Computed values

PBEsol gives Li4CaCdGe2 [R-3m] a DOS near EF (about ±0.2 eV) of 0.206 states/eV per atom.

PBEsol gives C40 TaSi2 [P6222] a DOS near EF (about ±0.2 eV) of 0.342 states/eV per atom.

PBE predicts that orthorhombic TiVO₄ [Cmmm, #65] has a DOS near EF (about ±0.2 eV) of 0.463 states/eV per atom, a spin polarization P close to the Fermi level of 99.86 % and a max. atomic spin moment ms of 1.086 μ_B.

PBEsol predicts that rhombohedral LaPtZnGa [R3m, #160] has a DOS near EF (about ±0.2 eV) of 0.628 states/eV per atom and a ⟨vF⟩ of 3.873 10⁵ m/s.

PBE+D3 gives cubic Sr₂CuSbO₆ [Fm3̄m, #225] ([001] axis strained uniaxially by -1%) a DOS near EF (about ±0.2 eV) of 0.192 states/eV per atom, a spin polarization P close to the Fermi level of -63.29 % and a max. atomic spin moment ms of 0.997 μ_B.

PBEsol gives rhombohedral TiCu [R3̄m, #166] a DOS near EF (about ±0.2 eV) of 1.086 states/eV per atom, a ⟨vF⟩ of 3.442 10⁵ m/s and a relative energy vs. the P6̄m2 polymorph of 5.18 meV/atom.

PBEsol gives a sheet of Fe2SbCl a DOS near EF (about ±0.2 eV) of 0.392 states/eV per atom, a spin polarization P close to the Fermi level of 32.88 % and a max. atomic spin moment ms of 2.377 μ_B.

r2SCAN predicts that rhombohedral Ni₄AuCuSn₂ [R3̄m, #166] has a DOS near EF (about ±0.2 eV) of 0.473 states/eV per atom.

PBEsol gives Mo [Im-3m] a DOS near EF (about ±0.2 eV) of 0.621 states/eV per atom, a ⟨vF⟩ of 8.055 10⁵ m/s, an arithmetic mean of the Voigt and Reuss shear moduli of 129.3 GPa, a Young's modulus (Voigt–Reuss–Hill average) of 336.5 GPa, a C11 of 501.1 GPa and a C12 of 172.7 GPa. Experimentally, it has a shear modulus of 117 GPa (297 K), a Young's modulus of 325 GPa (bcc), a C11 of 463.7 GPa (bcc, 298 K) and a C12 of 179 GPa (single crystal).

RPBE gives monoclinic SnSi₅C₂ [Cm, #8] (+3% equibiaxial strain in (001)) a DOS near EF (about ±0.2 eV) of 0.072 states/eV per atom, an energy difference ΔE with respect to the unstrained lattice of 19.34 meV/atom and an average in-plane stress (σxx + σyy)/2 (tensile > 0) of 5.925 GPa.

PBE predicts that Ti2MoNbRu4 [Pmmm] (-1.2% biaxial strain in the (100) plane) has a DOS near EF (about ±0.2 eV) of 0.857 states/eV per atom, an energy difference ΔE with respect to the unstrained lattice of 5.460 meV/atom and an average in-plane stress (σxx + σyy)/2 (tensile > 0) of -4.815 GPa.

r2SCAN gives tetragonal Ni₆TlAlN₂ [P4/mmm, #123] (+2.25% equibiaxial strain in (001)) a DOS near EF (about ±0.2 eV) of 0.469 states/eV per atom, an energy difference ΔE with respect to the unstrained lattice of 10.15 meV/atom and an average in-plane stress (σxx + σyy)/2 (tensile > 0) of 6.402 GPa.

r2SCAN predicts that tetragonal Hf₂CN [P4/mmm, #123] (+2% equibiaxial strain in (100)) has a DOS near EF (about ±0.2 eV) of 0.218 states/eV per atom and a ⟨vF⟩ of 9.259 10⁵ m/s.

PBE gives ZrVSiGe [Pmm2] a DOS near EF (about ±0.2 eV) of 0.545 states/eV per atom.

LDA gives trigonal Na₂H [P3̄m1, #164] a DOS near EF (about ±0.2 eV) of 0.175 states/eV per atom and a ⟨vF⟩ of 7.628 10⁵ m/s.

LDA predicts that tetragonal NiRu [P4/mmm, #123] (in the NiFe lattice) has a DOS near EF (about ±0.2 eV) of 1.045 states/eV per atom, a ⟨vF⟩ of 4.622 10⁵ m/s and a max. atomic spin moment ms of 0.000 μ_B.